r2SCAN+rVV10 predicts that a wurtzite Al$_{0.67}$Sc$_{0.33}$N(0001) film sandwiched between Ti-terminated TiN(111) electrodes under short-circuit conditions (8 cation planes thick, ordered alloy with zigzag chains of the rarer cation, rock-salt TiN strained to fit the film, abrupt single-domain model, polarized from bottom to top, with one added H atom in the layer of cation plane 7 from the bottom, one per 55 Å², neutral cell) (remark: not checked against measurements; the electrode is strained by up to 5.6%) has a formation energy of the added H (relative to H2 at 0 K, uncorrected) of 0.86 eV, a number of electrons that the defect gives the bottom electrode's own atoms (Bader) of 0.11, a number of electrons that the defect gives the top electrode's own atoms (Bader) of 0.00 and a Bader charge of the added H of 0.35 e.